DFT results

| crystal | symmetry | theory | result |
|---|---|---|---|
| InCmSe₂ | R-3m, #166 | r2SCAN+rVV10 | splitting between the top valence band and the next same-spin band 1.29 eV |
| Ni3Zn2Ge | P-3m1 | DFT-r2SCAN | modulus of rigidity (G) 43.2 GPa; Young's modulus E 120 GPa; Poisson ratio (ν) 0.38; D_calc 8.95 g/cm^3; B 173 GPa; Ranganathan–Ostoja-Starzewski anisotropy index 11 |
| Ta₂Te₂Se | C2/m, #12 | r2SCAN+rVV10 | imaginary dielectric function ε2 (interband only) at 3 eV 9.7; imaginary dielectric function ε2 (interband only) at 5 eV 11 |
| La₂NiPt₃In₂ | P3m1, #156 | DFT-r2SCAN | imaginary dielectric function ε2 (interband only) at 3 eV 9.5; imaginary dielectric function ε2 (interband only) at 5 eV 8.0 |
| LaMgPd | Pnma | DFT-r2SCAN | reflectance at a wavelength of 450 nm 48 %; reflectance at a wavelength of 550 nm 55 %; reflectance at a wavelength of 633 nm 57 %; reflectance at a wavelength of 650 nm 58 % |
| YAlSn | I4₁md, #109 | DFT-r2SCAN | minimum Al–Sn interatomic distance 2.56 Å; minimum Y–Sn interatomic distance 3.30 Å |
| SrPdPtO₆ | P312, #149 | DFT-HSE06 | calculated min. direct gap 1.09 eV |
| Mg₅InGa₂ | Imm2, #44 | DFT-r2SCAN | PDOS(EF) of indium 5s orbitals per eV per atom of In 0.087; PDOS(EF) of indium 5p orbitals per eV per atom of In 0.55; PDOS(EF) of gallium 4s orbitals per eV per atom of Ga 0.079; PDOS(EF) of gallium 4p orbitals per eV per atom of Ga 0.51 |
| RbCeGaS4 | P21/m | r2SCAN+rVV10 | calculated min. direct gap 0.52 eV |
| Cs3OsO5 | Cmcm | DFT-HSE06 | highest Os on-site moment magnitude within atom-centered spheres 0.36 μ_B; highest O on-site moment magnitude within atom-centered spheres 0.13 μ_B |
| V₂Ni₆Cu | P4₂/mnm, #136 | DFT-r2SCAN | real part of the relative permittivity at 633 nm 5.4; optical dielectric constant (imaginary part, 633 nm) 42 |
| Ba3Rh7B2 | R-3m | DFT-r2SCAN | E_form -0.35 eV per atom |